Q: What does dielectric-dependent range-separated hybrid r2SCAN give for Br adsorbed on free-standing single-layer 2H-MoS2?
A: The most stable charge state for EF at midgap is 0.00 e, the maximum stable defect charge q_max is 1 e and the lowest stable charge state is -1 e.

Q: What does rev-vdW-DF2 give for H_ad–Mo_W complex, free-standing 2H-phase WS2 single layer?
A: The most stable charge state for EF at midgap is 0.00 e.

Task: estimate the DFT-HSE06 result for Nb on W's site beside N on Se's site in free-standing monolayer 2H-WSe2.
Answer: most stable charge state for EF at midgap -1 e, maximum stable defect charge q_max 0.00 e and lowest stable charge state -2 e

Task: estimate the rev-vdW-DF2 result for SH_Se defect in free-standing single-layer 2H-MoSe2.
Answer: most stable charge state for EF at midgap 1 e